DFT results

We ran HSEsol on the V_La^{0} defect in cubic SrLaAuGe [F-43m] (periodic cell with 32 atoms) and found that its average DOS within approximately ±0.4 eV of the Fermi level is 0.313 states/eV per atom.
When the Sn_Ga defect in monoclinic Y4GaTeSe2 [P2/m] (1 of 4 replaced) is calculated with HISS, the average DOS within approximately ±0.4 eV of the Fermi level is 0.279 states/eV per atom.
We ran DFT (LDA) on the Sn_Al defect (site 2 of 3) in hexagonal MoAl5 [P6_322] (1 of 30 replaced) and found that its average DOS within approximately ±0.4 eV of the Fermi level is 0.202 states/eV per atom.
We ran DFT-PBEsol on tetragonal Ti2Ir5Rh [I4/mmm] and found that its average DOS within approximately ±0.4 eV of the Fermi level is 0.755 states/eV per atom and its E_mix (ref. TiIr3 and TiRh3, both Pm-3m) is -1.588 meV per atom.